Computed values

the (010) monoclinic SrZn2Sn2 surface (No. 11) (6.8 Å film) was studied in HSE, where its calculated energy band gap equals 0.00 eV.
Within HSE06+D3(BJ), rhombohedral TiS2 (titanium(IV) sulfide) (No. 160) is found to have a calculated energy band gap of 0.63 eV. In the lab, TiS2 (CdI2 type, P-3m1) shows a band gap of 0.3 eV (single crystal).
Within HISS, the (11-20) rhombohedral HfTaCN surface (No. 166) (7.9 Å film) is found to have a calculated energy band gap of 0.00 eV.
monoclinic YSc5SiSe3S2 (No. 8) was studied in DFT-LDA, where its calculated energy band gap equals 0.00 eV.
monoclinic Ca2Cu2Ga (No. 15) was studied in HSEsol, where its calculated energy band gap equals 0.00 eV.
Within SCAN+rVV10, the (10-11) facet of hexagonal AlB2 (aluminum diboride) (No. 191) (14.2 Å film) is found to have a calculated energy band gap of 0.00 eV.
Within mBJ, orthorhombic Ac4Cu2Ag2O4SeS3 (No. 42) is found to have a calculated energy band gap of 1.97 eV.
Within HSEsol, the (10-11) trigonal LaZn2As2 surface (No. 164) (9.7 Å film) is found to have a calculated energy band gap of 0.00 eV.